Computed values

Q: What does SevenNet-0 (machine-learned potential) give for CdK2Si in Cmcm, no. 63 (remark: without LO-TO splitting)?
A: The highest Γ-point phonon frequency is 282 cm^-1.

Q: What does MEAM (force field) give for Ni3Ti2 in Cmcm, no. 63 (remark: doubtful: it relaxed to a cell whose proportions differ from the given one's by over 8%; without LO-TO splitting)?
A: The highest Γ-point phonon frequency is 301 cm^-1.

Task: estimate the PET-OMAD-S (machine-learned potential) result for C6Ge3Si5 in R3m (remark: without LO-TO splitting).
Answer: highest Γ-point phonon frequency 1103 cm^-1

Q: What does PBEsol give for TiGaF6 in R-3 (remark: without LO-TO splitting)?
A: The highest Γ-point phonon frequency is 597 cm^-1.

Task: estimate the PET-OMat-S (machine-learned potential) result for NiIr2PtGe4 in Pm, no. 6 (remark: without LO-TO splitting).
Answer: highest Γ-point phonon frequency 260 cm^-1

Q: What does rVV10 give for C6H9FO4 in P2_12_12_1, no. 19 (under 2 GPa pressure) (remark: doubtful: the cell isn't fully relaxed; without LO-TO splitting)?
A: The highest Γ-point phonon frequency is 3274 cm^-1.

Task: estimate the MACE-MPA-0 (machine-learned potential) result for Pd2MoTi3 in P-3m1, no. 164 (remark: without LO-TO splitting).
Answer: highest Γ-point phonon frequency 237 cm^-1

Task: estimate the SevenNet-0 (machine-learned potential) result for Sc5Ga3N7P in P3m1, no. 156 (remark: without LO-TO splitting).
Answer: highest Γ-point phonon frequency 653 cm^-1

Task: estimate the PBEsol result for Sn4S3Te in Amm2, no. 38 (remark: without LO-TO splitting).
Answer: highest Γ-point phonon frequency 204 cm^-1

Q: What does SevenNet-0 (machine-learned potential) give for Cd2Ni3Pt3 in Pmmm, no. 47 (remark: without LO-TO splitting)?
A: The highest Γ-point phonon frequency is 206 cm^-1.

Q: What does CHGNet 0.3.0 (machine-learned potential) give for PdB2SiO6 in R-3, no. 148 (remark: without LO-TO splitting)?
A: The highest Γ-point phonon frequency is 1057 cm^-1.

Task: estimate the PET-OMat-S+D3(BJ) (machine-learned potential) result for Ag3CuY4Te8 in P-4 (remark: without LO-TO splitting).
Answer: highest Γ-point phonon frequency 198 cm^-1

Task: estimate the PBEsol result for ScCa2O3F in P4/nmm, no. 129 (remark: without LO-TO splitting).
Answer: highest Γ-point phonon frequency 698 cm^-1

Q: What does PET-OMat-S (machine-learned potential) give for TaRbCs2OF5 in I4mm, no. 107 (remark: without LO-TO splitting)?
A: The highest Γ-point phonon frequency is 814 cm^-1.

Q: What does PBEsol give for L12 Pd3Y (remark: without LO-TO splitting)?
A: The highest Γ-point phonon frequency is 192 cm^-1.

Q: What does MACE-MPA-0 (machine-learned potential) give for Ag2KAsO4 in I222, no. 23 (remark: without LO-TO splitting)?
A: The highest Γ-point phonon frequency is 714 cm^-1.